Simulation summary

Ga2O3 in the amorphous phase, Ga atom (bonded to 4 O and 1 H; to 4 O without the defect; 2.01 Å from the defect) at an O vacancy holding one H (charge -1; as H on metal; the missing O was bonded to 3 Ga; nearest metals Ga at 1.5 Å, Ga at 1.7 Å, Ga at 2.0 Å, Ga at 3.1 Å and Ga at 3.3 Å) | r²SCAN (remark: not checked against measurements; a learned potential made the glass; metals trap two of the electrons; without the cell's charged background, about 0.2 eV higher per unit of positive charge; with the core hole its sign may differ) | initial-state Ga 1s binding-energy shift (relative to its element's mean in the defect-free film): -0.14 eV | initial-state Ga 1s binding-energy shift (relative to the same atom without the defect): -0.09 eV
amorphous Ga-Zn oxide (Ga:Zn = 2:1), Ga atom (bonded to 4 O; 3.24 Å from the defect) at interstitial H (charge +1; as a hydroxyl; nearest metals Zn at 2.3 Å, Ga at 2.4 Å, Zn at 2.5 Å, Ga at 2.7 Å and Ga at 3.2 Å) | r²SCAN (remark: not checked against measurements; a learned potential made the glass; includes a lasting rearrangement of the glass; without the cell's charged background, about 0.2 eV higher per unit of positive charge; with the core hole its sign may differ) | initial-state Ga 1s binding-energy shift (relative to its element's mean in the defect-free film): 0.19 eV | initial-state Ga 1s binding-energy shift (relative to the same atom without the defect): -0.03 eV
amorphous InGaZnO_x (In/Ga/Zn molar ratio 3/2/1), Ga atom (bonded to 4 O; 3.15 Å from the defect) at interstitial H (charge -1; as H on metal; nearest metals Zn at 1.7 Å, Zn at 1.8 Å, Ga at 3.1 Å, Zn at 3.1 Å and Ga at 3.2 Å) | r²SCAN (remark: not checked against measurements; a learned potential made the glass; usually not the lowest form at this charge; without the cell's charged background, about 0.2 eV higher per unit of positive charge; with the core hole its sign may differ) | initial-state Ga 1s binding-energy shift (relative to its element's mean in the defect-free film): 0.37 eV | initial-state Ga 1s binding-energy shift (relative to the same atom without the defect): -0.08 eV
amorphous InGaZnO_x (In/Ga/Zn molar ratio 1/4/1), Ga atom (bonded to 5 O; to 4 O without the defect; 2.50 Å from the defect) at an O vacancy (charge +2; the missing O was bonded to 3 In and 1 Ga; nearest metals In at 2.4 Å, In at 2.5 Å, In at 2.5 Å, Ga at 2.5 Å and Ga at 3.2 Å) | r²SCAN (remark: not checked against measurements; a learned potential made the glass; includes a lasting rearrangement of the glass; without the cell's charged background, about 0.2 eV higher per unit of positive charge; with the core hole its sign may differ) | initial-state Ga 1s binding-energy shift (relative to its element's mean in the defect-free film): 0.38 eV | initial-state Ga 1s binding-energy shift (relative to the same atom without the defect): 0.08 eV
non-crystalline In-Ga oxide of metal composition In:Ga = 1:5, Ga atom (neighbours O at 1.85, 1.89, 1.93, 1.97 and 2.00 Å; nearest metal Ga at 2.91 Å), pristine structure from quench run 8 | r²SCAN (remark: not checked against measurements; a learned potential made the glass) | initial-state Ga 1s binding-energy shift (relative to its element's mean in the defect-free film): -0.01 eV